Computed values

DFT-r2SCAN gives a H–H defect pair (H_{i}–H_{i}) in rhombohedral perovskite LAO (charge +2, Ci symmetry, local vibrational mode: the 3rd highest of 5, shared by the defect's H and H) a harmonic isotopic wavenumber shift for H → D substitution at both H sites of the defect of -323.5 cm⁻¹ and a ratio of harmonic wavenumbers before and after replacing both H atoms in the defect with deuterium of 1.390. DFT-r2SCAN predicts that C on O's site next to Mg on Zr's site in monoclinic ZrO2 (P21/c) (charge 0, at a 3-fold site of O, C1 symmetry, local vibrational mode: the only one, mainly a stretch of O-C) (remark: its lab check passed, but had no case like this) has a harmonic vibrational frequency shift on substituting ¹³C for the defect's ¹²C of -28.9 cm⁻¹ and a ¹⁶O → ¹⁸O isotope shift of the harmonic frequency for an O atom 1.32 Å from the defect C atom of -27.2 cm⁻¹. DFT-r2SCAN predicts that a Ca–H defect pair (Ca_{Y}–H_{i}) in cubic yttria (charge 0, C1 symmetry, local vibrational mode: the 3rd highest of 3, a bend or wag of H across its bond to O) has a ¹⁶O → ¹⁸O isotope shift of the harmonic frequency for an O atom 0.98 Å from the defect H atom of -1.4 cm⁻¹. DFT-r2SCAN gives a F–N defect pair (FO–NO) in hexagonal lanthana (P-3m1) (charge 0, at a 6-fold site of O and a 4-fold site of O, Cs symmetry, local vibrational mode: the only one) (remark: its lab check passed, but had no case like this; may lie within the host's longitudinal optical band) a harmonic ¹⁴N → ¹⁵N isotope shift for the defect N atom of -10.7 cm⁻¹. DFT-r2SCAN gives a N–vacancy defect pair (NP–VP) in 3C-gallium phosphide (charge +1, C1 symmetry, local vibrational mode: the 2nd highest of 3) a harmonic ¹⁴N → ¹⁵N isotope shift for the defect N atom of -14.0 cm⁻¹. DFT-r2SCAN predicts that a vacancy–H defect pair (v_{Al}–H_{i}) in theta-aluminum oxide (charge 0, C1 symmetry, local vibrational mode: the only one, mainly a stretch of O-H) has a harmonic frequency shift on replacing the defect's hydrogen with deuterium of -1009.8 cm⁻¹, a ratio of harmonic wavenumbers before and after replacing the H atom in the defect with deuterium of 1.374 and a ¹⁶O → ¹⁸O isotope shift of the harmonic frequency for an O atom 0.97 Å from the defect H atom of -11.9 cm⁻¹. DFT-r2SCAN gives a N–H defect pair (N_{As}–H_{i}) in cubic gallium arsenide (charge 0, C3v symmetry, local vibrational mode: the highest of 4, mainly a stretch of N-H) a harmonic frequency shift on replacing the defect's hydrogen with deuterium of -777.0 cm⁻¹, a ratio of harmonic wavenumbers before and after replacing the H atom in the defect with deuterium of 1.368 and a harmonic ¹⁴N → ¹⁵N isotope shift for the defect N atom of -6.4 cm⁻¹. DFT-r2SCAN gives O on Se's site next to a vacancy of Se in 2H-WSe2 (P63/mmc) (2H polytype, at the measured lattice, charge -1, Cs but nearly C3v symmetry, local vibrational mode: the 2nd highest of 3) an isotopic shift in harmonic frequency when the defect's ¹⁶O is replaced by ¹⁸O of -26.8 cm⁻¹. DFT-r2SCAN predicts that Mg on Si's site next to vanadium (V, which isn't a vacancy) on Si's site in 4H-SiC (P63mc) (4H polytype, charge +1, Cs symmetry, local vibrational mode: the 3rd highest of 4, mostly of atoms other than the defect's Mg, in a phonon gap) (remark: its lab check passed, but had no case like this) has a Δν_harm (¹²C→¹³C, one C at 2.15 Å from defect Mg) of -4.9 cm⁻¹. DFT-r2SCAN gives a Si–vacancy defect pair (SiIn–VIn) in ZB indium phosphide (charge -1, C1 symmetry, local vibrational mode: the 7th highest of 7, in a phonon gap) (remark: its lab check passed, but had no case like this; a nearby empty level may soften the modes too much) a harmonic vibrational frequency shift on substituting ³⁰Si for the defect's ²⁸Si of -2.0 cm⁻¹. DFT-r2SCAN predicts that a B–vacancy defect pair (BSi–VO) in zircon-type hafnium silicate (charge +1, Cs symmetry, local vibrational mode: the 3rd highest of 3, in a phonon gap) (remark: its lab check passed, but had no case like this) has a harmonic vibrational frequency shift on substituting ¹⁰B for the defect's ¹¹B of 26.0 cm⁻¹. DFT-r2SCAN predicts that a P–N defect pair (P_{N}–N_{i}) in wurtzite gallium nitride (charge 0, Cs symmetry, local vibrational mode: the 2nd highest of 4) has a harmonic ¹⁴N → ¹⁵N isotope shift for the defect N atom of -13.5 cm⁻¹. DFT-r2SCAN predicts that a B–F defect pair (BMg–FO) in magnesium oxide (MgO) (Fm-3m) (charge +2, Cs symmetry, local vibrational mode: the highest of 4) (remark: its lab check passed, but had no case like this) has a harmonic vibrational frequency shift on substituting ¹⁰B for the defect's ¹¹B of 42.6 cm⁻¹ and a ¹⁶O → ¹⁸O isotope shift of the harmonic frequency for an O atom 1.40 Å from the defect B atom of -9.3 cm⁻¹. DFT-r2SCAN gives Si on Sb's site next to a vacancy of Sb in zinc-blende GaSb (F-43m) (charge +2, Cs symmetry, local vibrational mode: the highest of 3, mainly a stretch of Ga-Si) a harmonic vibrational frequency shift on substituting ³⁰Si for the defect's ²⁸Si of -10.2 cm⁻¹. DFT-r2SCAN predicts that a Ti–H defect pair (Ti_{Hf}–H_{i}) in hafnia (HfO2) (Pca21) (charge -2, C1 symmetry, local vibrational mode: the 3rd highest of 3) has a harmonic frequency shift on replacing the defect's hydrogen with deuterium of -270.3 cm⁻¹ and a ratio of harmonic wavenumbers before and after replacing the H atom in the defect with deuterium of 1.321. DFT-r2SCAN gives an O–P defect pair (OS–PS) in molybdenite (molybdenum disulphide) (P63/mmc) (2H polytype, at the measured lattice, charge -1, C3v symmetry, local vibrational mode: the highest of 3) an isotopic shift in harmonic frequency when the defect's ¹⁶O is replaced by ¹⁸O of -25.9 cm⁻¹.